DFT results

MoN4Sc3 in P-1, temperature: 300, grain: 20 | r²SCAN | four-phonon scattering fraction for heat-carrying modes at 300 K from the Boltzmann transport equation with r2SCAN 2.0 % | mean free path above which phonons carry half of the heat at 300 K (Boltzmann transport, r²SCAN) 135.2 nm
MgMnTe2 in I-42d, temperature: 300 | r²SCAN | four-phonon scattering fraction for heat-carrying modes at 300 K from the Boltzmann transport equation with r2SCAN 27.0 % | mean free path above which phonons carry half of the heat at 300 K (Boltzmann transport, r²SCAN) 301.1 nm